amorphous HfO2 with 6.7 OH per nm², inhibitor layer of benzoic acid (bound by PhCOOH + OH* → C7H5O2* + H2O), 1.19 nm² cell, 0.8 molecules per nm²
functional: r²SCAN+rVV10
remark: one patch of a glass that a learned potential made
average O-Hf bond length to the surface: 2.29 Å
average C-Hf bond length to the surface: 2.65 Å
mean Bader charge of the largest adsorbed fragment of a molecule: -0.75 e
change in the cell's dipole moment from the uninhibited surface (positive if its positive end points outward): 0.27 e Å